We ran r²SCAN on ordered Pb-for-Cu substitution (1 per 16 Cu sites) in Cu (Fm-3m, no. 225) (neutral Im-3m Cu15Pb cell, [110] uniaxial tensile loading, all other stresses relaxed to zero) and found that its distance between the Cu-Cu neighbours that the load stretches most (at 0% tensile strain) is 2.495 Å, its distance between the Cu-Cu neighbours that the load stretches most (at 1% tensile strain) is 2.526 Å, its distance between the Cu-Cu neighbours that the load stretches most (at 2.5% tensile strain) is 2.573 Å, its distance between the Cu-Cu neighbours that the load stretches most (at 5% tensile strain) is 2.659 Å, its distance between the Cu-Cu neighbours that the load stretches most (at 6.2% tensile strain) is 2.702 Å and its distance between the Cu-Cu neighbours that the load stretches most (at 6.8% tensile strain) is 2.724 Å.